First-principles data

[r2SCAN] Ta5W4 [I4/mmm]: minimum unscreened plasma energy over polarizations = 5.40 eV
[r2SCAN] P2 Ti1 [Pnma, orthorhombic]: minimum unscreened plasma energy over polarizations = 1.71 eV
[r2SCAN] Pt3Ga [I4/mcm]: minimum unscreened plasma energy over polarizations = 3.76 eV, lowest plasmon energy ħω_pl = 22.31 eV, hyperbolic window width = 0.00 eV
[r2SCAN] Al1 B2 Ir5 Mg2 [P4/mbm, tetragonal]: minimum unscreened plasma energy over polarizations = 3.89 eV, lowest plasmon energy ħω_pl = 21.96 eV, hyperbolic window width = 0.00 eV